InAl2N3 [#186], temperature: 300 | Boltzmann equation in r2SCAN | average lattice thermal conductivity at 300 K (r2SCAN): 93.3 W/m·K | lattice thermal conductivity along the least conductive direction at 300 K (BTE, r2SCAN): 50.05 W/m·K | ratio of largest to smallest principal lattice thermal conductivity at 300 K from the phonon Boltzmann equation at the r²SCAN level: 2.30 | mean fractional phonon linewidth at T = 300 K from r²SCAN Boltzmann transport calculations: 0.30 % | r2SCAN BTE coherent share of κ_lat at 300 K: 0.00 %
In4SbTe3 [#139] | a calculation of the electrons' pair interaction (RPA screening on LDA's bands, with Morel-Anderson retardation) | Coulomb pseudopotential μ* for a phonon energy of 25 meV: 0.07
Cu2VO3(AsO4) [#8] | r2SCAN+U with independent particles and r2SCAN+U's gap, where absorption reaches 1 per μm (remark: by direct transitions alone, 0.19 eV above the indirect gap) | photon energy at which the absorption coefficient reaches 1 μm⁻¹: 2.35 eV
Sc6FeAl2 [Fm-3m] | r2SCAN | ρ: 3.27 g/cm3 | signed distance to the hull of all other phases (positive above): 219 meV per atom | cohesive energy (E_coh): 4.07 eV per atom | electronic DOS g(E_F): 0.70 per eV per atom
TiV(PO4)2 [#12], element: V | PBEsol+U+V (U and V by linear response) | largest atomic magnetic moment from PBEsol+U+V: 1.53 μ_B
CrB-type ScSi | r2SCAN | line resistivity at 8 nm linewidth and 300 K (square cross-section, r2SCAN with any spin-orbit coupling correction): 13.5 uOhm cm | Drude momentum relaxation time of electrons at 300 K in r2SCAN, with any spin-orbit coupling correction included: 17.2 fs | electron-phonon resistivity at 77 K in the Ziman approximation: 1.43 uOhm cm | unscreened plasma frequency (r2SCAN, spin-orbit corrected where applicable): 4.01 eV | relative increase in electron-phonon resistivity with temperature at 300 K in r²SCAN (spin-orbit correction included, if any): 0.411 % per K | ρ_max/ρ_min over directions (r2SCAN, SOC-corrected where applicable): 5.42
Fe8Co2Ge [#12] | r2SCAN | shear modulus of elasticity: 92 GPa | Young's modulus E: 235 GPa
CsCl-type OsAl | PBEsol | B_0: 253 GPa
Pd4Cu5Al [P-1] | G0W0@r2SCAN | τ_e at 2 eV (G₀W₀): 13.2 fs | G₀W₀ IMFP for 2 eV electrons: 13.3 nm | G₀W₀ IMFP for 5 eV electrons: 2.2 nm | inelastic lifetime τ of 2 eV holes in the G0W0 approximation: 6.8 fs | hole λ_inel (2 eV, G₀W₀): 0.7 nm
BeGeN2 (100) [#33] | r2SCAN | surface energy γ: 2.19 J/m^2
Cd3BeS4 [#121] | r2SCAN, at 300 K with vibrations | r2SCAN volume at 300 K including vibrational effects: 22.24 Å3/atom
Fe4Zn [#87] | r2SCAN | cell volume per atom: 12.1 Å3/atom